Computed values

tetragonal As$_{4}$Cu$_{2}$LaY in P4mm, No. 99 | r²SCAN | colour CIELAB (L*) 70 | colour CIELAB (a*) 3 | colour CIELAB (b*) -2 | colour CIELAB (C*) 3
orthorhombic Au$_{2}$La$_{5}$Pt in Pbam, No. 55 | r²SCAN | resistivity times mean free path along worst axis 32.2 ×10⁻¹⁶ Ω m²
cubic Er$_{2}$Mn$_{2}$O$_{7}$ in Fd$\bar{3}$m, No. 227 | r2SCAN+U | net moment without 4f moments 6 μB per formula unit | magnetisation without 4f moments 0.59 T
cubic MnMoSb in F$\bar{4}$3m, No. 216 | r²SCAN | permittivity at 633 nm (ε1) 5.1 | permittivity at 633 nm (ε2) 20
CuHPO4 in R-3 | r²SCAN | magnetic moment 0.0 μB/atom
trigonal O$_{6}$TeYb$_{2}$ in P321, No. 150 | r²SCAN | magnetisation 0.20 T
monoclinic MgNi$_{4}$O$_{8}$Zn in C2/m, No. 12 | r2SCAN+U | electron density of states mass 0.86 m_e | effective density of conduction states at 300 K 2e+19 per cm³ | distance to the next conduction band of its spin 0.39 eV | hole mass 2.1 m_e | hole density of states mass 3.1 m_e | effective density of valence states at 300 K 1.4e+20 per cm³
orthorhombic Ca$_{2}$Ga$_{5}$Pd$_{5}$ in Pmmm, No. 47 | r²SCAN | electrons per atom (filled shells, Pd 4d) 9.4 | band centre from the Fermi level (filled shells, Pd 4d) -3.28 eV | electrons per atom (filled shells, Ga 4s) 1.1 | band centre from the Fermi level (filled shells, Ga 4s) -6.87 eV | electrons per atom (filled shells, Ga 4p) 2.3 | band centre from the Fermi level (filled shells, Ga 4p) -3.36 eV
triclinic C$_{24}$H$_{44}$Cu$_{2}$O$_{10}$ in P$\bar{1}$, No. 2 | r2SCAN+rVV10 | bulk over shear modulus 1.73 | longitudinal sound speed 3.25 km/s | transverse sound speed 1.86 km/s | mean sound speed 2.06 km/s | Debye temperature 295 K | minimum lattice thermal conductivity 0.89 W/(m K)
Ba7Sr2 in P-31m | r²SCAN | nearest neighbours (Ba–Sr) 4.46 Å | nearest neighbours (Ba–Ba) 4.49 Å
monoclinic Ba$_{5}$O$_{14}$V$_{5}$ in C2/m, No. 12 | r2SCAN+U | electron effective mass 7.30 m_e
tetragonal CuNi$_{5}$Ti$_{2}$ in I4/mmm, No. 139 | r²SCAN | states at the Fermi level 1.20 per eV per atom
CaY2O2 in I4/mmm | r2SCAN+rVV10 | field gradient Vzz (O) 0.96 ×10²¹ V/m² | field gradient's asymmetry (O) 0.00 | quadrupole coupling size (O) 0.591 MHz | highest NQR line (O) 0.177 MHz
tetragonal CoGaIr$_{2}$ in P4/mmm, No. 123 | r²SCAN | formation energy -0.1 eV/atom
Ba5Ga3Al2Sn in P-6m2 | r²SCAN | absorption of a small sphere in water (400 to 700 nm) 14 μm²/μm³ | absorption of a small sphere in water (700 to 1350 nm) 4.3 μm²/μm³
orthorhombic CuLi$_{3}$Te$_{2}$ in Ibam, No. 72 | HSE06 | theoretical least direct gap 2.85 eV | theoretical band gap with spin-orbit coupling 2.40 eV | theoretical least direct gap with spin-orbit coupling 2.61 eV
cubic Ba$_{2}$InO$_{6}$Rh in Fm$\bar{3}$m, No. 225 | r²SCAN | formation energy -2.0 eV/atom
trigonal CaF$_{6}$SrV in P$\bar{3}$1c, No. 163 | r2SCAN+U | site moments (V) 2.28 μB
monoclinic FMoO$_{4}$Tb in P2$_{1}$/c, No. 14 | r²SCAN | electrons per atom (filled shells, F 2p) 5.6 | band centre from the valence band top (filled shells, F 2p) -2.34 eV
Ti4NbAl in Cmcm | r²SCAN | magnetic moment 0.0 μB/atom
CsRbGd2Te4 in P-6m2 | HSE06 | theoretical least direct gap 1.99 eV | theoretical band gap with spin-orbit coupling 1.73 eV
Co2Ni4Cu in R-3m | r²SCAN | permittivity at 633 nm (ε1) -13 | permittivity at 633 nm (ε2) 20
CaGd2O4 in Pnma | r²SCAN | bulk modulus 97 GPa
orthorhombic Bi$_{2}$Cs$_{2}$RbTl in Ibam, No. 72 | HSE06 | theoretical band gap 0.6 eV
cubic AlCs$_{2}$H$_{6}$Rb in Fm$\bar{3}$m, No. 225 | r2SCAN shifted to the HSE06 gap | refractive index at long wavelengths 1.79 | electronic permittivity 3.20 | refractive index at 589 nm 1.83 | Abbe number 25 | onset of direct absorption at 1 per μm 4.66 eV | theoretical onset above band gap 0.80 eV
orthorhombic Ir$_{3}$Pt$_{3}$Zr$_{2}$ in Pmmm, No. 47 | r²SCAN | bulk modulus 267 GPa
rhombohedral I$_{6}$InTl$_{2}$U in R3, No. 146 | r2SCAN+U | electron effective mass 1.30 m_e
triclinic Cu$_{2}$FeO$_{24}$P$_{6}$Ti$_{3}$ in P1, No. 1 | HSE06 | theoretical band gap 0.1 eV
tetragonal Ni$_{2}$TiZn in P4/mmm, No. 123 | r²SCAN | states at the Fermi level 0.74 per eV per atom
K2NaInCl6 in P21/c | HSE06 | theoretical least direct gap 5.15 eV | theoretical band gap with spin-orbit coupling 5.09 eV
orthorhombic Hf$_{4}$MnN$_{2}$ in Cmcm, No. 63 | r²SCAN | formation energy -1.1 eV/atom
monoclinic AcNp$_{2}$Te$_{6}$Tl$_{3}$ in C2/m, No. 12 | r2SCAN+rVV10 | mean Bader charge (Tl) 0.49 e | mean Bader charge (Ac) 1.88 e | mean Bader charge (Np) 1.65 e | mean Bader charge (Te) -1.11 e